| Crystal | Space group | System | Functional | Remark | Result |
|---|---|---|---|---|---|
| rhombohedral lanthanum aluminate | - | Mg–N defect pair (Mg(Al)–N(O)), lowest formation energy configuration for each q | HSE06 | rough, as the host's stress is far from linear; not checked against measurements | ΔE_form at ε_vol = -1.5% (hydrostatic), q = +2, E_F at VBM 336 meV; ΔE_form at ε_vol = +1.5% (hydrostatic), q = +2, E_F at VBM -339 meV; strain-induced shift in formation energy under +2% in-plane biaxial strain on (001), q = +2, E_F = E_VBM -707 meV; strain-induced shift in formation energy for the lowest-energy defect orientation, uniaxial stress along [100], -1% strain, q = +2, E_F = E_VBM 221 meV; strain-induced shift in formation energy for the lowest-energy defect orientation, uniaxial stress along [100], +1% strain, q = +2, E_F = E_VBM -49 meV |
| monoclinic zirconia | - | Cl–Y defect pair (Cl(O)–Y(Zr)), lowest formation energy configuration for each q | HSE06 | not checked against measurements | hydrostatic strain-induced shift in formation energy for charge state q = 0 at ΔV/V = -1.5% 166 meV; hydrostatic strain-induced shift in formation energy for charge state q = 0 at ΔV/V = +1.5% -202 meV; ΔE_form (-2% biaxial strain, (001) plane, q = 0) 782 meV; ΔE_form (+2% biaxial strain, (001) plane, q = 0) -676 meV; formation energy relative to the unstrained crystal at -1% strain under [100] uniaxial stress, defect charge 0 38 meV; formation energy relative to the unstrained crystal at +1% strain under [100] uniaxial stress, defect charge 0 -50 meV |
| Ge (germanium) | - | vacancy–H defect pair (V(Ge)–Hᵢ), lowest formation energy configuration for each q | HSE06 | - | ΔE_form at ε_vol = -1.5% (hydrostatic), q = -2, E_F at VBM -75 meV; ΔE_form at ε_vol = +1.5% (hydrostatic), q = -2, E_F at VBM 58 meV; formation energy shift for q = -2 at E_F = E_V under -2% in-plane biaxial strain on (001), energetically preferred orientation -470 meV; formation energy shift for q = -2 at E_F = E_V under +2% in-plane biaxial strain on (001), energetically preferred orientation -359 meV; strain-induced shift in formation energy for the lowest-energy defect orientation, uniaxial stress along [110], -1% strain, q = -2, E_F = E_VBM -244 meV; strain-induced shift in formation energy for the lowest-energy defect orientation, uniaxial stress along [110], +1% strain, q = -2, E_F = E_VBM -92 meV |
| AlN (aluminum nitride) | - | B–S defect pair (B(Al)–S(N)), lowest formation energy configuration for each q | HSE06 | not checked against measurements | ΔE_form at ε_vol = -1.5% (hydrostatic), q = +1, E_F at VBM 38 meV; ΔE_form at ε_vol = +1.5% (hydrostatic), q = +1, E_F at VBM -38 meV; strain-induced shift in formation energy under -2% in-plane biaxial strain on (001), q = +1, E_F = E_VBM -76 meV; strain-induced shift in formation energy under +2% in-plane biaxial strain on (001), q = +1, E_F = E_VBM 72 meV; strain-induced shift in formation energy for the lowest-energy defect orientation, uniaxial stress along [100], -1% strain, q = +1, E_F = E_VBM -58 meV; strain-induced shift in formation energy for the lowest-energy defect orientation, uniaxial stress along [100], +1% strain, q = +1, E_F = E_VBM -3 meV |
| m-hafnium oxide | - | Nb–Sc defect pair (Nb(Hf)–Sc(Hf)), lowest formation energy configuration for each q | HSE06 | not checked against measurements | hydrostatic strain-induced shift in formation energy for charge state q = 0 at ΔV/V = -1.5% -70 meV; hydrostatic strain-induced shift in formation energy for charge state q = 0 at ΔV/V = +1.5% 67 meV; ΔE_form (-2% biaxial strain, (001) plane, q = 0) -174 meV; ΔE_form (+2% biaxial strain, (001) plane, q = 0) 121 meV; formation energy relative to the unstrained crystal at -1% strain under [100] uniaxial stress, defect charge 0 -21 meV; formation energy relative to the unstrained crystal at +1% strain under [100] uniaxial stress, defect charge 0 21 meV |
| rutile tin dioxide | - | Au substitutional on Sn (Au(Sn)), lowest formation energy configuration for each q | HSE06 | the spin is unsure; the supercell may bias an open shell's anisotropy; not checked against measurements | ΔE_form at ε_vol = -1.5% (hydrostatic), q = -1, E_F at VBM 104 meV; ΔE_form at ε_vol = +1.5% (hydrostatic), q = -1, E_F at VBM -102 meV; strain-induced shift in formation energy under -2% in-plane biaxial strain on (001), q = -1, E_F = E_VBM 147 meV; strain-induced shift in formation energy under +2% in-plane biaxial strain on (001), q = -1, E_F = E_VBM -129 meV; strain-induced shift in formation energy for charge state q = -1 with E_F at the valence band maximum, uniaxial stress along [100], ε = -1% 15 meV; strain-induced shift in formation energy for charge state q = -1 with E_F at the valence band maximum, uniaxial stress along [100], ε = +1% -14 meV |
| HfSiO4 | I41/amd | Ni on Hf's site, in its lowest form at each charge | HSE06 | the supercell may bias an open shell's anisotropy; not checked against measurements | ΔE_form at ε_vol = -1.5% (hydrostatic), q = -1, E_F at VBM -76 meV; ΔE_form at ε_vol = +1.5% (hydrostatic), q = -1, E_F at VBM 54 meV; strain-induced shift in formation energy under -2% in-plane biaxial strain on (001), q = -1, E_F = E_VBM -288 meV; strain-induced shift in formation energy under +2% in-plane biaxial strain on (001), q = -1, E_F = E_VBM 86 meV; strain-induced shift in formation energy for the lowest-energy defect orientation, uniaxial stress along [100], -1% strain, q = -1, E_F = E_VBM -75 meV; strain-induced shift in formation energy for the lowest-energy defect orientation, uniaxial stress along [100], +1% strain, q = -1, E_F = E_VBM 18 meV |
| GaN (gallium nitride) | - | Ca–Si defect pair (Ca(Ga)–Si(Ga)), lowest formation energy configuration for each q | HSE06 | not checked against measurements | hydrostatic strain-induced shift in formation energy for charge state q = 0 at ΔV/V = -1.5% 98 meV; hydrostatic strain-induced shift in formation energy for charge state q = 0 at ΔV/V = +1.5% -97 meV; ΔE_form (-2% biaxial strain, (001) plane, q = 0) 285 meV; ΔE_form (+2% biaxial strain, (001) plane, q = 0) -322 meV; formation enthalpy change of the defect in charge state 0 with uniaxial loading along [100] to -1% strain, preferred orientation 36 meV; formation enthalpy change of the defect in charge state 0 with uniaxial loading along [100] to +1% strain, preferred orientation -81 meV |
| 4H-silicon carbide | - | N–N defect pair (N(C)–Nᵢ), lowest formation energy configuration for each q | HSE06 | the pair may not be bound; not checked against measurements | ΔE_form at ε_vol = -1.5% (hydrostatic), q = +2, E_F at VBM 166 meV; ΔE_form at ε_vol = +1.5% (hydrostatic), q = +2, E_F at VBM -159 meV; strain-induced shift in formation energy under -2% in-plane biaxial strain on (001), q = +2, E_F = E_VBM 524 meV; strain-induced shift in formation energy under +2% in-plane biaxial strain on (001), q = +2, E_F = E_VBM -231 meV; strain-induced shift in formation energy for the lowest-energy defect orientation, uniaxial stress along [100], -1% strain, q = +2, E_F = E_VBM 131 meV; strain-induced shift in formation energy for the lowest-energy defect orientation, uniaxial stress along [100], +1% strain, q = +2, E_F = E_VBM -76 meV |
| Si (silicon) | - | Se–Ni defect pair (Se(Si)–Niᵢ), lowest formation energy configuration for each q | HSE06 | - | ΔE_form at ε_vol = -1.5% (hydrostatic), q = +1, E_F at VBM 94 meV; ΔE_form at ε_vol = +1.5% (hydrostatic), q = +1, E_F at VBM -92 meV; formation energy shift for q = +1 at E_F = E_V under -2% in-plane biaxial strain on (001), energetically preferred orientation 135 meV; formation energy shift for q = +1 at E_F = E_V under +2% in-plane biaxial strain on (001), energetically preferred orientation -58 meV; strain-induced shift in formation energy for the lowest-energy defect orientation, uniaxial stress along [110], -1% strain, q = +1, E_F = E_VBM 74 meV; strain-induced shift in formation energy for the lowest-energy defect orientation, uniaxial stress along [110], +1% strain, q = +1, E_F = E_VBM -24 meV |
| ZnSe (zinc selenide) | - | Ti substitutional on Zn (Ti(Zn)), lowest formation energy configuration for each q | HSE06 | not checked against measurements | ΔE_form at ε_vol = -1.5% (hydrostatic), q = +2, E_F at VBM 85 meV; ΔE_form at ε_vol = +1.5% (hydrostatic), q = +2, E_F at VBM -84 meV; formation energy shift for q = +2 at E_F = E_V under -2% in-plane biaxial strain on (001), energetically preferred orientation 203 meV; formation energy shift for q = +2 at E_F = E_V under +2% in-plane biaxial strain on (001), energetically preferred orientation 91 meV; strain-induced shift in formation energy for the lowest-energy defect orientation, uniaxial stress along [110], -1% strain, q = +2, E_F = E_VBM 112 meV; strain-induced shift in formation energy for the lowest-energy defect orientation, uniaxial stress along [110], +1% strain, q = +2, E_F = E_VBM 26 meV |
| C (carbon) | #227 | Mg–Si defect pair (Mg(C)–Si(C)), lowest formation energy configuration for each q | HSE06 | - | ΔE_form at ε_vol = -1.5% (hydrostatic), q = -1, E_F at VBM 736 meV; ΔE_form at ε_vol = +1.5% (hydrostatic), q = -1, E_F at VBM -724 meV; formation energy shift for q = -1 at E_F = E_V under -2% in-plane biaxial strain on (001), energetically preferred orientation 1467 meV; formation energy shift for q = -1 at E_F = E_V under +2% in-plane biaxial strain on (001), energetically preferred orientation -2021 meV; strain-induced shift in formation energy for the lowest-energy defect orientation, uniaxial stress along [110], -1% strain, q = -1, E_F = E_VBM 229 meV; strain-induced shift in formation energy for the lowest-energy defect orientation, uniaxial stress along [110], +1% strain, q = -1, E_F = E_VBM -569 meV |
| CuAu-I ordered InGaAs₂ | #115 | Si–Zn defect pair (Si(In)–Zn(Ga)), chemically ordered alloy, most stable configuration at every charge state | HSE06 | not checked against measurements | hydrostatic strain-induced shift in formation energy for charge state q = 0 at ΔV/V = -1.5% -96 meV; hydrostatic strain-induced shift in formation energy for charge state q = 0 at ΔV/V = +1.5% 91 meV; ΔE_form (-2% biaxial strain, (001) plane, q = 0) -91 meV; ΔE_form (+2% biaxial strain, (001) plane, q = 0) 86 meV; ΔE_form(-1% strain, uniaxial stress ∥ [100], tetragonal cell, q = 0) -22 meV; ΔE_form(+1% strain, uniaxial stress ∥ [100], tetragonal cell, q = 0) 21 meV |
| alpha-quartz SiO2 | P3221 | Mg on Si's site next to Mg on Si's site, in its lowest form at each charge | HSE06 | depends on the cell's size; not checked against measurements | hydrostatic strain-induced shift in formation energy for charge state q = 0 at ΔV/V = -1.5% 63 meV; hydrostatic strain-induced shift in formation energy for charge state q = 0 at ΔV/V = +1.5% -62 meV; ΔE_form (-2% biaxial strain, (001) plane, q = 0) 126 meV; formation enthalpy change of the defect in charge state 0 with uniaxial loading along [100] to -1% strain, preferred orientation -41 meV; formation enthalpy change of the defect in charge state 0 with uniaxial loading along [100] to +1% strain, preferred orientation -93 meV |
| alpha-calcium fluoride | - | Na–vacancy defect pair (Na(Ca)–V(F)), lowest formation energy configuration for each q | HSE06 | not checked against measurements | hydrostatic strain-induced shift in formation energy for charge state q = 0 at ΔV/V = -1.5% -3 meV; hydrostatic strain-induced shift in formation energy for charge state q = 0 at ΔV/V = +1.5% -4 meV; change in defect formation energy at -2% biaxial strain in the (001) plane, most favorable orientation, charge state 0 -35 meV; change in defect formation energy at +2% biaxial strain in the (001) plane, most favorable orientation, charge state 0 -35 meV; formation enthalpy change of the defect in charge state 0 with uniaxial loading along [110] to -1% strain, preferred orientation -4 meV; formation enthalpy change of the defect in charge state 0 with uniaxial loading along [110] to +1% strain, preferred orientation -4 meV |
| BN | F-43m | Ti on B's site, in its lowest form at each charge | HSE06 | not checked against measurements | ΔE_form at ε_vol = -1.5% (hydrostatic), q = +1, E_F at VBM 431 meV; ΔE_form at ε_vol = +1.5% (hydrostatic), q = +1, E_F at VBM -419 meV; strain-induced shift in formation energy under -2% in-plane biaxial strain on (001), q = +1, E_F = E_VBM 979 meV; strain-induced shift in formation energy under +2% in-plane biaxial strain on (001), q = +1, E_F = E_VBM -708 meV; strain-induced shift in formation energy for charge state q = +1 with E_F at the valence band maximum, uniaxial stress along [110], ε = -1% 269 meV; strain-induced shift in formation energy for charge state q = +1 with E_F at the valence band maximum, uniaxial stress along [110], ε = +1% -182 meV |
| HfZrO₄ (HZO) | #7 | W–vacancy defect pair (W(Hf)–V(O)), chemically ordered alloy, most stable configuration at every charge state | HSE06 | the spin is unsure; not checked against measurements | ΔE_form at ε_vol = -1.5% (hydrostatic), q = +2, E_F at VBM -111 meV; ΔE_form at ε_vol = +1.5% (hydrostatic), q = +2, E_F at VBM 84 meV; strain-induced shift in formation energy under -2% in-plane biaxial strain on (001), q = +2, E_F = E_VBM -121 meV; strain-induced shift in formation energy under +2% in-plane biaxial strain on (001), q = +2, E_F = E_VBM -30 meV; strain-induced shift in formation energy for charge state q = +2 with E_F at the valence band maximum, uniaxial stress along [100], ε = -1% 34 meV; strain-induced shift in formation energy for charge state q = +2 with E_F at the valence band maximum, uniaxial stress along [100], ε = +1% -46 meV |
| ZnO (zinc oxide) | - | Cu–Ga defect pair (Cu(Zn)–Ga(Zn)), lowest formation energy configuration for each q | HSE06 | not checked against measurements | ΔE_form at ε_vol = -1.5% (hydrostatic), q = +1, E_F at VBM 9 meV; ΔE_form at ε_vol = +1.5% (hydrostatic), q = +1, E_F at VBM -10 meV; strain-induced shift in formation energy under -2% in-plane biaxial strain on (001), q = +1, E_F = E_VBM 95 meV; strain-induced shift in formation energy under +2% in-plane biaxial strain on (001), q = +1, E_F = E_VBM -100 meV; strain-induced shift in formation energy for the lowest-energy defect orientation, uniaxial stress along [100], -1% strain, q = +1, E_F = E_VBM 23 meV; strain-induced shift in formation energy for the lowest-energy defect orientation, uniaxial stress along [100], +1% strain, q = +1, E_F = E_VBM -9 meV |
| InP (indium phosphide) | - | Rh substitutional on In (Rh(In)), lowest formation energy configuration for each q | HSE06 | - | ΔE_form at ε_vol = -1.5% (hydrostatic), q = -1, E_F at VBM -93 meV; ΔE_form at ε_vol = +1.5% (hydrostatic), q = -1, E_F at VBM 88 meV; formation energy shift for q = -1 at E_F = E_V under -2% in-plane biaxial strain on (001), energetically preferred orientation -192 meV; formation energy shift for q = -1 at E_F = E_V under +2% in-plane biaxial strain on (001), energetically preferred orientation -19 meV; strain-induced shift in formation energy for the lowest-energy defect orientation, uniaxial stress along [110], -1% strain, q = -1, E_F = E_VBM -80 meV; strain-induced shift in formation energy for the lowest-energy defect orientation, uniaxial stress along [110], +1% strain, q = -1, E_F = E_VBM -5 meV |